Calculated properties

* thermal atomic layer deposition of Rh on Rh(211) using [RhCl(PF₃)₂]2 and B₂H₆, doses: 10 Pa for 2 s then 100 Pa for 10 s, with 5 s purges: a mean-field microkinetic model on RPBE//rev-vdW-DF2 (worse than guessing on published processes) (remark: this model missed its lab check; every site acts as a step edge in the model; saturation is unsure, as dense layers rebuild the surface; unlimited, CVD-like growth from an endless supply of gas; growth counts as unlimited only by its amount, and may be saturated) net Rh deposition per ALD cycle at 100 °C 53 atoms/nm²